formula  symmetry  system  theory  theoretical E<sub>g</sub> [eV]
Ga<sub>3</sub>PSb<sub>2</sub>  I-4m2, tetragonal  under 1 GPa  M06-SX  1.00
Cs<sub>4</sub>Li<sub>2</sub>Na<sub>2</sub>Se<sub>3</sub>Te  Fmm2, orthorhombic  under 6 GPa  B3LYP  3.54